Simulation summary

DFT-r2SCAN gives Cs3GaAs2 in C2/c an E_form of -0.6 eV/atom.

LAK gives Zr2VCo2Cu in C2/m (remark: doubtful: it includes the strain energy of another functional's geometry) an E_form of 0.0 eV/atom.

DFT-r2SCAN gives Zr3Ag5 in P4/mmm an E_form of 0.0 eV/atom.

PET-MAD-S 1.6 (machine-learned potential) gives CaAuSb in P6_3mc an E_form of -0.9 eV/atom.

DFT (LDA) gives HfZrPt12Ag2 in I4/mmm (remark: doubtful: it includes the strain energy of another functional's geometry) an E_form of -0.6 eV/atom.

AM05 predicts that Cu3AgPb2Te6 in P1 (remark: doubtful: it includes the strain energy of another functional's geometry) has an E_form of 0.1 eV/atom.

SevenNet-l3i5 (machine-learned potential) predicts that Co2Pt3Ni in P4/mmm has an E_form of -0.1 eV/atom.

rev-vdW-DF2 gives Sc4Ru2ZnGa in R-3m (remark: doubtful: it includes the strain energy of another functional's geometry) an E_form of -0.6 eV/atom.

SevenNet-0 (machine-learned potential) predicts that NaHf3O6 in Cm has an E_form of -3.1 eV/atom.

PET-OMAD-S+D3(BJ) (machine-learned potential) predicts that Bi2IBr5 in P1 has an E_form of -1.0 eV/atom.

DFT-HSE06 predicts that YZr2Zn9 in R-3m (remark: doubtful: it includes the strain energy of another functional's geometry) has an E_form of -0.3 eV/atom.

optB88-vdW gives Cr5Ir in P4/mmm (remark: doubtful: it includes the strain energy of another functional's geometry) an E_form of 0.0 eV/atom.

DFT-PBEsol predicts that Mg4In3 in P6_3/m has an E_form of -0.1 eV/atom.

SevenNet-0+D3(BJ) (machine-learned potential) gives Bi4SnSiO10 in Cm an E_form of -1.7 eV/atom.

PET-MAD-S 1.6 (machine-learned potential) predicts that Y3Sc2 in C2/c has an E_form of 0.0 eV/atom.

SG4 predicts that an ultrathin sheet of Nb2Sn3S7Se3 in Cm (1 ML) (remark: doubtful: it includes the strain energy of another functional's geometry) has an E_form of -0.6 eV/atom.

PET-OMAD-S (machine-learned potential) gives ordered Hf1.25Zr0.75N in Cm an E_form of -1.4 eV/atom.

DFT-r2SCAN gives CdSbSe2I in C2/m an E_form of -0.6 eV/atom.

DFT-r2SCAN gives VWMoRu in F-43m an E_form of -0.1 eV/atom.

DFT-r2SCAN gives Zr6RuPt2Si6 in Immm an E_form of -1.1 eV/atom.

SevenNet-0 (machine-learned potential) gives Zn4SSe3 in Cm an E_form of -0.7 eV/atom.

DFT-HSE06 gives MgScIr2Ga2 in P-3m1 (remark: doubtful: it includes the strain energy of another functional's geometry) an E_form of -0.7 eV/atom.

PET-MAD-S 1.6 (machine-learned potential) gives Sn3CSi12 in Fmm2 an E_form of 0.2 eV/atom.

DFT-PBEsol predicts that La4SiAs2Se in P2/m has an E_form of -1.4 eV/atom.

HSE06+D3(BJ) predicts that CuZnBi in Cmcm (remark: doubtful: it includes the strain energy of another functional's geometry) has an E_form of 0.0 eV/atom.

DFT-PBEsol gives CsScCdBr6 in P312 an E_form of -1.6 eV/atom.

DFT-r2SCAN gives Mg4In4Sn in I4/mmm an E_form of -0.1 eV/atom.

DFT-HSE06 gives Ba3WO6 (tribarium tungstate) in P2_1/c an E_form of -2.7 eV/atom.

MS0 predicts that MoWPt4Si6 in Pm has an E_form of -0.5 eV/atom.

DFT-PBEsol gives Sc2AlSi2 in P4/mbm an E_form of -0.8 eV/atom.

r²SCAN+D3(BJ) gives an ultrathin sheet of HfNbSnS6 in P312 (1 ML) an E_form of -1.1 eV/atom.

r²SCAN+rVV10 predicts that Ta2Se5 in Pmmn (remark: doubtful: it includes the strain energy of another functional's geometry) has an E_form of -0.5 eV/atom.